Simulation summary

r2SCAN+D4 predicts that orthorhombic samarium telluride SmTe3 (Cmcm, no. 63) (remark: 4f moments left out) has a magnetic moment per atom of 0.00 μB/atom.
r2SCAN+rVV10 predicts that monoclinic sodium gold antimonide NaAu2Sb2 (C2/m, no. 12) (remark: with spin-orbit coupling) has an energy relative to competing phases of 33 meV per atom.
r2SCAN gives tetragonal Ti5Hg3 intermetallic (P4/mmm, no. 123) (remark: the magnetic order is undecided) a magnetic moment per atom of 0.00 μB/atom.
r2SCAN gives BaCd2O3 (Pmmn) a calculated density of 7.07 g cm⁻³, an energy relative to competing phases of 18 meV per atom and a cohesive energy of the solid of 3.89 eV per atom.
r2SCAN+rVV10 predicts that rhombohedral HgInPSe (R3m, no. 160) has a magnetic moment per atom of 0.00 μB/atom.
the study of a defect (r2SCAN, against HSE06's band edges, with one trapped carrier's self-interaction removed) predicts that Y at the Si position in cubic perovskite SrSiO3 has a defect formation energy E_f (EF at midgap, most favorable chemical potentials) of 0.95 eV.
r2SCAN predicts that tetragonal FeCuSn intermetallic (P4/nmm, no. 129) has a modulus of rigidity (G) of 45 GPa and a Young's modulus of 120 GPa.
r2SCAN gives the (11-20) surface of SrY2O (R-3m) (remark: perhaps lowered by a distortion) a surface energy of 0.50 J/m^2.
r2SCAN gives a (010)-oriented monoclinic thulium tantalum oxide TmTaO4 surface (P2/c, no. 13) an E_ads(H) on an anion of 1.56 eV.
r2SCAN gives rhombohedral CsSbF6 (R-3, no. 148) a K0 of 15 GPa.
r2SCAN predicts that orthorhombic Ga5As3Te3 (Pmm2, no. 25) has a calculated density of 5.42 g cm⁻³, an energy relative to competing phases of 18 meV per atom and a cohesive energy of the solid of 3.10 eV per atom.
the study of adsorption in HSE06+D4 (starting from r2SCAN's structures) gives a (10-12)-oriented trigonal ruthenium iridium silicide RuIr2Si2 surface (P-3m1, no. 164) a HSE06+D4 adsorption energy of hydrogen of -0.82 eV.
HSE06+D3 predicts that orthorhombic CdAlSbTe (Pmn21, no. 31) has an enthalpy of formation of -0.32 eV per atom.
r2SCAN gives tetragonal LaFeAsO a magnetic moment per atom of 0.00 μB/atom.
r2SCAN gives CdAlBiTe (R3m) a calculated density of 5.90 g cm⁻³, an energy relative to competing phases of 2 meV per atom and a cohesive energy of the solid of 2.59 eV per atom.
r2SCAN gives rhombohedral yttrium silver sulfide Y2AgS (R-3m, no. 166) a K0 of 75 GPa.
r2SCAN+rVV10 gives orthorhombic barium yttrium sulfide BaY2S4 (Pnma, no. 62) a magnetic moment per atom of 0.00 μB/atom.
r2SCAN gives the (11-21) surface of ScAgSn (P-62m) a surface energy of 1.09 J/m^2.
HSE06 gives Sr2FeSbO6 (C2/m) a theoretical minimum vertical gap between the valence and conduction bands of 3.52 eV.
r2SCAN predicts that TaH2 (Fm-3m) has a calculated density of 13.25 g cm⁻³, an energy relative to competing phases of 46 meV per atom, a cohesive energy of the solid of 4.30 eV per atom and a N(EF) of 0.34 per eV per atom.
r2SCAN+rVV10, quasi-harmonic to first order gives tetragonal CaZrBi intermetallic (P4/nmm, no. 129) an average linear CTE at room temperature (r2SCAN) of 11.2 10⁻⁶/K, a r²SCAN mean coefficient of linear thermal expansion (CLTE) between 300 and 1000 K of 11.6 10⁻⁶/K, a r2SCAN Grüneisen parameter γ at room temperature of 1.37 and a (∂P/∂T)_V at room temperature (r2SCAN) of 1.98 MPa/K.
r2SCAN predicts that a (100)-oriented orthorhombic Cu2SiSeS2 surface (Cmc21, no. 36) has an ionization potential of 5.08 eV.
r2SCAN+rVV10 gives a neutral missing Ag atom in tetragonal silver mercury tin telluride Ag2HgSnTe4 (I-42m, no. 121) a ΔM_tot per vacancy of 0.00 Bohr magnetons.
r2SCAN predicts that orthorhombic calcium bismuth chromium oxide Ca2BiCrO6 (Cmc21, no. 36) has an enthalpy of formation of -2.44 eV per atom.
r2SCAN gives rhombohedral potassium cadmium phosphide K4CdP2 (R-3m, no. 166) a calculated density of 2.17 g cm⁻³, an energy relative to competing phases of -68 meV per atom and a cohesive energy of the solid of 2.08 eV per atom.
r2SCAN+rVV10 gives tetragonal tin telluride SnTe3 (P4/mmm, no. 123) a K0 of 50 GPa.
HSE06 predicts that tetragonal lithium titanium sulfide Li4TiS4 (I-42m, no. 121) has a theoretical electronic band gap of 3.51 eV.
r2SCAN gives a (130)-oriented orthorhombic hafnium nickel oxide Hf3NiO surface (Cmcm, no. 63) (no spin) a surface energy of 1.83 J/m^2.
r2SCAN predicts that rhombohedral zirconium aluminum carbide Zr2Al4C5 (R-3m, no. 166) has a magnetic moment per atom of 0.00 μB/atom.
r2SCAN gives a (20-21)-oriented trigonal titanium gallium oxide Ti6Ga2O surface (P-3m1, no. 164) (remark: on (20−21), with the saddle 0.47 eV below the gas) a r2SCAN activation energy for H2 dissociation from the gas phase of 0 eV.
r2SCAN gives rhombohedral Co3Ga4 intermetallic (R-3m, no. 166) a modulus of rigidity (G) of 76 GPa and a Young's modulus of 194 GPa.
r2SCAN gives a neutral missing O atom in tetragonal barium silver mercury oxide BaAg2Hg2O4 (P4/nbm, no. 125) (O-rich) a ΔEf of 1.59 eV.